Computed values

DFT-r2SCAN run on Ni7GaAs2 (space group I4/mmm) finished: interband ε_2 at 3 eV = 9.7, interband ε_2 at 5 eV = 6.2
DFT-r2SCAN run on TaV2Sn (space group P4/mmm) finished: interband ε_2 at 0.5 eV = 41, interband ε_2 at 0.75 eV = 23, interband ε_2 at 1 eV = 31, interband ε_2 at 1.25 eV = 25, interband ε_2 at 1.5 eV = 31, interband ε_2 at 2 eV = 30
DFT-r2SCAN run on ScPd5Se (space group P4/mmm) finished: interband ε_2 at 0.5 eV = 37, interband ε_2 at 0.75 eV = 17, interband ε_2 at 1 eV = 20, interband ε_2 at 1.25 eV = 38, interband ε_2 at 1.5 eV = 44, interband ε_2 at 2 eV = 23
DFT-r2SCAN run on HfPt4Cu3 (space group I4/mmm) finished: interband ε_2 at 3 eV = 18, interband ε_2 at 5 eV = 7.6
DFT-r2SCAN run on Y4GaN3 (space group P63/mmc) finished: interband ε_2 at 3 eV = 5.4, interband ε_2 at 5 eV = 5.3
r2SCAN+rVV10 run on Au4In2Bi3 (space group C2/m) finished: interband ε_2 at 0.5 eV = 116, interband ε_2 at 0.75 eV = 70, interband ε_2 at 1 eV = 57, interband ε_2 at 1.25 eV = 46, interband ε_2 at 1.5 eV = 34, interband ε_2 at 2 eV = 22
DFT-r2SCAN run on CaIrZn3 (space group P4/nmm) finished: interband ε_2 at 0.5 eV = 15, interband ε_2 at 0.75 eV = 7.7, interband ε_2 at 1 eV = 8.9, interband ε_2 at 1.25 eV = 14, interband ε_2 at 1.5 eV = 25, interband ε_2 at 2 eV = 23
DFT-r2SCAN run on CuAl2-type AgIn2 finished: interband ε_2 at 0.5 eV = 90, interband ε_2 at 0.75 eV = 64, interband ε_2 at 1 eV = 50, interband ε_2 at 1.25 eV = 35, interband ε_2 at 1.5 eV = 32, interband ε_2 at 2 eV = 18
DFT-r2SCAN run on Fe3Ni3Rh2 (space group Pmmm) finished: interband ε_2 at 0.5 eV = 43, interband ε_2 at 0.75 eV = 33, interband ε_2 at 1 eV = 35, interband ε_2 at 1.25 eV = 32, interband ε_2 at 1.5 eV = 34, interband ε_2 at 2 eV = 32
DFT-r2SCAN run on MgHfPt (space group Pnma) finished: interband ε_2 at 0.5 eV = 75, interband ε_2 at 0.75 eV = 40, interband ε_2 at 1 eV = 30, interband ε_2 at 1.25 eV = 21, interband ε_2 at 1.5 eV = 14, interband ε_2 at 2 eV = 12
DFT-r2SCAN run on Hf4NiCuP2 (space group Pm) finished: interband ε_2 at 0.5 eV = 48, interband ε_2 at 0.75 eV = 39, interband ε_2 at 1 eV = 28, interband ε_2 at 1.25 eV = 20, interband ε_2 at 1.5 eV = 16, interband ε_2 at 2 eV = 13
DFT-r2SCAN run on MgNiIn2 (space group Cmcm) finished: interband ε_2 at 3 eV = 15, interband ε_2 at 5 eV = 5.0
DFT-r2SCAN run on Hf2MoNi (space group P4/mmm) finished: interband ε_2 at 0.5 eV = 64, interband ε_2 at 0.75 eV = 53, interband ε_2 at 1 eV = 41, interband ε_2 at 1.25 eV = 30, interband ε_2 at 1.5 eV = 25, interband ε_2 at 2 eV = 20
DFT-r2SCAN run on La4RuAg (space group F-43m) finished: interband ε_2 at 3 eV = 14, interband ε_2 at 5 eV = 5.8
DFT-r2SCAN run on HoMgIn (space group P-62m) finished: interband ε_2 at 3 eV = 13, interband ε_2 at 5 eV = 7.3
DFT-r2SCAN run on Au4Ga4Sn3 (space group Immm) finished: interband ε_2 at 0.5 eV = 132, interband ε_2 at 0.75 eV = 81, interband ε_2 at 1 eV = 70, interband ε_2 at 1.25 eV = 60, interband ε_2 at 1.5 eV = 51, interband ε_2 at 2 eV = 26
DFT-r2SCAN run on Mg4Pt2Zn (space group R-3m) finished: interband ε_2 at 0.5 eV = 42, interband ε_2 at 0.75 eV = 43, interband ε_2 at 1 eV = 56, interband ε_2 at 1.25 eV = 36, interband ε_2 at 1.5 eV = 36, interband ε_2 at 2 eV = 15
DFT-r2SCAN run on Cu5Si2S7 (space group Cc) finished: interband ε_2 at 3 eV = 2.5, interband ε_2 at 5 eV = 7.7
DFT-r2SCAN run on WRhP2 (space group P6_3/mmc) finished: interband ε_2 at 3 eV = 17, interband ε_2 at 5 eV = 11
DFT-r2SCAN run on CrB-type HfAl (space group Cmcm) finished: interband ε_2 at 0.5 eV = 30, interband ε_2 at 0.75 eV = 24, interband ε_2 at 1 eV = 22, interband ε_2 at 1.25 eV = 18, interband ε_2 at 1.5 eV = 17, interband ε_2 at 2 eV = 17
DFT-r2SCAN run on CuZnP (space group P3m1) finished: interband ε_2 at 3 eV = 14, interband ε_2 at 5 eV = 11
DFT-r2SCAN run on TcAuAl2 (space group P4/mmm) finished: interband ε_2 at 3 eV = 10, interband ε_2 at 5 eV = 10
DFT-r2SCAN run on Hf3Ag2In3 (space group Immm) finished: interband ε_2 at 3 eV = 17, interband ε_2 at 5 eV = 9.3
r2SCAN+rVV10 run on SbAs2 (space group C2/m) finished: interband ε_2 at 0.5 eV = 9.5, interband ε_2 at 0.75 eV = 10, interband ε_2 at 1 eV = 8.6, interband ε_2 at 1.25 eV = 7.8, interband ε_2 at 1.5 eV = 8.3, interband ε_2 at 2 eV = 10
DFT-r2SCAN run on La2Mg4NiAg (space group Amm2) finished: interband ε_2 at 3 eV = 8.6, interband ε_2 at 5 eV = 4.2
r2SCAN+rVV10 run on SrZn2Sb2 (space group Amm2) finished: interband ε_2 at 0.5 eV = 2.9, interband ε_2 at 0.75 eV = 1.9, interband ε_2 at 1 eV = 1.1, interband ε_2 at 1.25 eV = 0.89, interband ε_2 at 1.5 eV = 2.1, interband ε_2 at 2 eV = 4.0
DFT-r2SCAN run on Zr6CO (space group R32) finished: interband ε_2 at 3 eV = 12, interband ε_2 at 5 eV = 8.4
DFT-r2SCAN run on Ba4InSn3 (space group Pmm2) finished: interband ε_2 at 3 eV = 12, interband ε_2 at 5 eV = 5.2
DFT-r2SCAN run on Ta6Nb5W (space group Immm) finished: interband ε_2 at 0.5 eV = 40, interband ε_2 at 0.75 eV = 13, interband ε_2 at 1 eV = 8.4, interband ε_2 at 1.25 eV = 8.4, interband ε_2 at 1.5 eV = 9.8, interband ε_2 at 2 eV = 11
r2SCAN+rVV10 run on Pr3AlN (space group Pm-3m) finished: interband ε_2 at 3 eV = 11, interband ε_2 at 5 eV = 5.7
DFT-r2SCAN run on Ca2ZnGe (space group P2_1/m) finished: interband ε_2 at 3 eV = 11, interband ε_2 at 5 eV = 5.4
DFT-r2SCAN run on La2Ag3 (space group Fdd2) finished: interband ε_2 at 0.5 eV = 103, interband ε_2 at 0.75 eV = 56, interband ε_2 at 1 eV = 43, interband ε_2 at 1.25 eV = 36, interband ε_2 at 1.5 eV = 25, interband ε_2 at 2 eV = 14